Simulation summary

- MnFe2Pd4Ni5 in P4/mmm, Pt substituting for Ni (next to 4 Mn and 8 Ni), 20% Pt: r2SCAN density of states within about 0.4 eV of the Fermi level 0.583 states/eV per atom, spin polarisation near the Fermi level -45.03 %, net spin moment of the cell 14.88 μB, largest spin moment on one atom 3.798 μB
- BaPd2Al3 in Cmcm, Ag substituting for Pd, 1 in 8: LAK density of states within about 0.4 eV of the Fermi level 0.402 states/eV per atom